{"formula": "HfO2", "sg": "#61", "xc": "r2SCAN", "electron density of states mass [m_e]": 1.6, "effective density of conduction states at 300 K [per cm³]": 4.9e+19, "distance to the next conduction band [eV]": 0.47, "hole mass [m_e]": 2.9, "hole density of states mass [m_e]": 4.7, "effective density of valence states at 300 K [per cm³]": 2.6e+20}